Computed values

N_O point defect close to the interface of amorphous SiO₂ on amorphous InGaZnO₄, 3.0 Å deep in a-InGaZnO₄, measured from interface 1
functional: TASK
remark: one site in one model; a metastable level in HSE06; the glass itself may hold the carrier; the same calculation in HSE06 missed its lab check
transition level above valence band of amorphous InGaZnO4 (0/-1): 0.94 eV

oxygen vacancy with incorporated nitrogen near the interface between amorphous Al₂O₃ and the amorphous InGaZnO₄ beneath it, 6.6 Å deep in a-InGaZnO₄, measured from interface 2
functional: HISS
remark: one site in one model; a metastable level in HSE06; includes a wider rearrangement of the stack; its depth differs with its charge; the same calculation in HSE06 missed its lab check
transition level above valence band of amorphous InGaZnO4 (+1/0): 2.46 eV